First-principles data

Compound & Space group & System & Method & Remark & Result \\
\hline
β-Ga2O3 & C2/m, monoclinic & point defect F_O, charge state +1, at the O site coordinated by 3 Ga at 1.84–1.94 Å & DFT-r2SCAN & such values missed their lab check, which had only other elements & ΔEB(Ga 2p) w.r.t. perfect bulk (initial-state approx., 1 atom, 1.9 Å from defect center) 0.91 eV; initial-state chemical shift of the Ga 2p binding energy with respect to the defect-free host, averaged over 2 atoms located 2.2 Å from the center of the defect 0.75 eV \\
InGaZnO4 & P2/m, monoclinic & point defect Si_Ga, row-ordered Ga/Zn, charge state +1 & DFT-r2SCAN & such values missed their lab check, which had only other elements & initial-state chemical shift of the Ga 2p binding energy with respect to the defect-free host, averaged over 2 atoms located 3.3 Å from the center of the defect 0.53 eV; zinc 2p initial-state chemical shift in binding energy, referenced to the perfect lattice and averaged over the 2 atoms in the lower-valued of 2 distinct sets lying 3.3 Å from the centre of the defect 0.42 eV; average initial-state Zn 2p core-level shift (CLS, binding-energy scale) from pristine bulk for 2 atoms in the shell 3.3 Å from the defect center, higher in value of the shell's 2 environments 0.51 eV; initial-state chemical shift of the In 3d binding energy with respect to the defect-free host, averaged over 3 atoms located 3.5 Å from the center of the defect 0.36 eV; ΔEB(Ga 2p) w.r.t. perfect bulk (initial-state approx., 1 atom, 3.5 Å from defect center) 0.24 eV \\